{"formula": "tetragonal GaHfSbO6", "sg": "P4_2nm, tetragonal", "xc": "DFT-r2SCAN", "Pugh ratio (K/G)": 2.01, "longitudinal wave velocity [km s⁻¹]": 6.90, "transverse wave speed c_T [km s⁻¹]": 3.77, "average speed of sound [km s⁻¹]": 4.20, "Debye characteristic temperature [K]": 556, "minimum lattice thermal conductivity κ_min [W/m·K]": 1.6}
{"formula": "monoclinic Ra2HOAt", "sg": "C2/m, monoclinic", "xc": "r²SCAN+rVV10 shifted to the HSE06 gap", "direct-transition absorption onset at α = 1 × 10⁴ cm⁻¹ [eV]": 3.91, "computed absorption threshold measured from the band-gap energy [eV]": 0.29, "direct-transition absorption onset at α = 10 × 10⁴ cm⁻¹ [eV]": 4.16, "linear absorption coefficient (direct transitions, 589 nm) [per μm]": 0.00, "maximum theoretical PV efficiency for a 0.5-micrometer-thick absorber (direct absorption only) [%]": 0.2}
{"formula": "monoclinic La2YScBi4", "sg": "P2/m, monoclinic", "xc": "r²SCAN+rVV10", "Re(ε) at 633 nm": 9.5, "imaginary part of the dielectric function at 633 nm": 14}
{"formula": "monoclinic MgIr", "sg": "C2/m, monoclinic", "xc": "DFT-r2SCAN", "first-neighbor distance r(Ir–Ir) [Å]": 2.62, "first-neighbor distance r(Mg–Ir) [Å]": 2.69}
{"formula": "orthorhombic Cu2AuGa", "sg": "Pmmn, orthorhombic", "xc": "DFT-r2SCAN", "wavelength at the reflectance minimum [nm]": 480, "reflectance at the dip minimum [%]": 49}
{"formula": "tetragonal Sc2ZrGa4", "sg": "I4/mmm, tetragonal", "xc": "DFT-r2SCAN", "reflectivity at 450 nm [%]": 47, "reflectivity at 550 nm [%]": 43, "reflectivity at 633 nm [%]": 51, "reflectivity at 650 nm [%]": 51}
{"formula": "monoclinic AgPdO2", "sg": "C2/m, monoclinic", "xc": "DFT-r2SCAN", "energy above the convex hull [meV atom⁻¹]": 31, "cohesive energy E_c [eV per atom]": 3.57, "density [g/cm^3]": 7.52}
{"formula": "cubic Sc2Ru6BC", "sg": "Fm-3m, cubic", "xc": "DFT-r2SCAN", "absorption cross section per particle volume (C_abs/V) for a small sphere immersed in water, 400 to 700 nm [μm²/μm³]": 7.1, "absorption cross section per particle volume (C_abs/V) for a small sphere immersed in water, 700 to 1350 nm [μm²/μm³]": 7.0}
{"formula": "trigonal InSiO3", "sg": "P-31m, trigonal", "xc": "DFT-r2SCAN", "hole effective mass m_h* in the (001) plane [m_0]": 2.9, "hole effective mass along the c axis [m_0]": 0.26}
{"formula": "monoclinic C14H10Cl2Cu2N4", "sg": "P2_1/c, monoclinic", "xc": "DFT-HSE06", "computed band gap [eV]": 1.71}
{"formula": "hexagonal La2Ni12Si7", "sg": "P-6, hexagonal", "xc": "DFT-r2SCAN", "absorption cross section per particle volume (C_abs/V) for a small sphere immersed in water, 400 to 700 nm [μm²/μm³]": 20, "absorption cross section per particle volume (C_abs/V) for a small sphere immersed in water, 700 to 1350 nm [μm²/μm³]": 6.0}
{"formula": "C17H16N2", "sg": "I41", "xc": "r²SCAN+rVV10", "hole effective mass m_h* in the (001) plane [m_0]": 3.6}
{"formula": "orthorhombic LiBaPu2N4", "sg": "Cmcm, orthorhombic", "xc": "DFT-r2SCAN", "magnitude of the Pu spin magnetic moment with spin-orbit coupling [μ_B]": 3.16, "magnitude of the N spin magnetic moment with spin-orbit coupling [μ_B]": 0.20, "total spin mag. moment incl. SO coupling [μB per formula unit]": 6.69}
{"formula": "monoclinic RuHBrCl6", "sg": "C2, monoclinic", "xc": "r²SCAN+rVV10", "computed smallest valence-to-conduction band separation at the same k-point [eV]": 0.43}
{"formula": "cubic Cs2NaFeCl6", "xc": "r²SCAN+U+rVV10", "V_zz at the Cs nucleus [×10²¹ V/m²]": 0.00, "V_zz at the Na nucleus [×10²¹ V/m²]": 0.00, "V_zz at the Fe nucleus [×10²¹ V/m²]": -0.018, "iron electric field gradient (EFG) asymmetry parameter": 0.00, "V_zz at the Cl nucleus [×10²¹ V/m²]": 11.1, "chlorine electric field gradient (EFG) asymmetry parameter": 0.00}
{"formula": "bromopyromorphite (Pb5(PO4)3Br)", "xc": "r²SCAN shifted to the HSE06 gap + spin-orbit coupling", "ordinary refractive index at 589 nm": 2.13, "n (E ∥ c, λ = 589 nm)": 2.14}
{"formula": "monoclinic Rb2WO4", "sg": "C2/m, monoclinic", "xc": "DFT-r2SCAN", "m*_h (20° off [101]) [m_0]": 4.6, "m*_h (9° off [10−1]) [m_0]": 6.7, "effective mass of holes in the b direction [m_0]": 11}
{"formula": "trigonal Ni25Si9", "sg": "P-3, trigonal", "xc": "DFT-r2SCAN", "formation energy from the elements [eV per atom]": -0.44}
{"formula": "tetragonal LiAcAsH", "sg": "P4/nmm, tetragonal", "xc": "DFT-r2SCAN", "V_zz at the As nucleus [×10²¹ V/m²]": 5.33, "arsenic electric field gradient (EFG) asymmetry parameter": 0.00, "modulus of the arsenic nuclear quadrupole coupling e²Qq/h [MHz]": 40.1, "As NQR frequency ν_NQR (highest line) [MHz]": 20.0, "V_zz at the H nucleus [×10²¹ V/m²]": -0.017, "hydrogen electric field gradient (EFG) asymmetry parameter": 0.00}
{"formula": "skutterudite YOs4P12", "xc": "DFT-r2SCAN", "perceptual lightness L*": 71, "CIELAB a*": 3, "b* (CIELAB color)": 1, "C* value in CIELAB color space": 3}
{"formula": "monoclinic Li2SeO4·H2O", "sg": "P2_1, monoclinic", "xc": "DFT-r2SCAN", "splitting of the top two valence bands [eV]": 0.00}
{"formula": "rhombohedral Ca3Ni7In2", "sg": "R-3m, rhombohedral", "xc": "DFT-r2SCAN", "calcium 3d density of states at the Fermi energy per eV per calcium atom": 0.25, "nickel 3d density of states at the Fermi energy per eV per nickel atom": 0.88, "indium 5s density of states at the Fermi energy per eV per indium atom": 0.072, "indium 5p density of states at the Fermi energy per eV per indium atom": 0.48}
{"formula": "hexagonal Ca3CuIn3Si2", "sg": "P-62m, hexagonal", "xc": "DFT-r2SCAN", "Cu 3d electron count per atom (filled states)": 9.7, "band center ε_3d − E_F of occupied Cu states [eV]": -3.17, "In 5s electron count per atom (filled states)": 1.3, "band center ε_5s − E_F of occupied In states [eV]": -5.86, "In 5p electron count per atom (filled states)": 2.5, "band center ε_5p − E_F of occupied In states [eV]": -3.04}
{"formula": "cubic YRh2Sn", "sg": "Fm-3m, cubic", "xc": "DFT-r2SCAN", "net magnetization [T]": 0.12, "spin polarization P at the Fermi energy [%]": 18}
{"formula": "rhombohedral BaSrBiSbO6", "sg": "R3, rhombohedral", "xc": "DFT-r2SCAN", "formation energy from the elements [eV per atom]": -2.22}
{"formula": "cubic CeCu6O8Br", "sg": "Fm-3m, cubic", "xc": "DFT-r2SCAN", "formation energy from the elements [eV per atom]": -1.30}
{"formula": "Ti2RhPtCu2Al2", "sg": "P-4m2", "xc": "DFT-r2SCAN", "shear modulus μ [GPa]": 49.9, "modulus of elasticity [GPa]": 137, "Poisson's ratio (μ)": 0.37, "density [g/cm^3]": 8.49, "bulk modulus [GPa]": 179, "universal elastic anisotropy index": 2.8}
{"formula": "triclinic C14H10O4Sn", "sg": "P-1, triclinic", "case": "119Sn Mössbauer effect", "xc": "r²SCAN+rVV10", "δ(Sn) relative to CaSnO3 or SnO2 [mm/s]": 2.98, "quadrupole splitting (QS) at the Sn site [mm/s]": 2.37, "V_zz at the Sn nucleus [×10²¹ V/m²]": -27.3, "tin electric field gradient (EFG) asymmetry parameter": 0.55}
{"formula": "monoclinic Y3Ag2Zn2", "sg": "C2/m, monoclinic", "xc": "DFT-r2SCAN", "mean Bader atomic volume of yttrium [Å³]": 18.1, "mean Bader atomic volume of silver [Å³]": 30.2, "mean Bader atomic volume of zinc [Å³]": 20.6}
{"formula": "Heusler Ru2TaGa", "sg": "Fm-3m", "xc": "DFT-r2SCAN", "computed SOC-corrected band gap [eV]": 0.00}
{"formula": "MnCoIrGa", "sg": "F-43m", "xc": "DFT-r2SCAN", "magnitude of the Mn spin magnetic moment with spin-orbit coupling [μ_B]": 3.56, "magnitude of the Co spin magnetic moment with spin-orbit coupling [μ_B]": 1.51}
{"formula": "SrPdAg3", "sg": "P21/m", "xc": "DFT-r2SCAN", "modulus of the palladium nuclear quadrupole coupling e²Qq/h [MHz]": 136, "Pd NQR frequency ν_NQR (highest line) [MHz]": 38.1}